DFT results

Crystal	Case	Method	Remark	E$_{ad}$ (negative values indicate attraction to the surface) [eV]
acetic acid adsorbed on aminated monoclinic HfO2(001), with 3.8 bridging NH2 and 3.8 bridging OH per nm²	adsorbed as the whole molecule, 0.95 per square nanometre	RPA@PBEsol//r2SCAN+rVV10	not checked against measurements; the surface is metastable, as it has a lower form; at best metastable, as a reacted form is lower in r2SCAN+rVV10; a bond of the surface opens	-1.07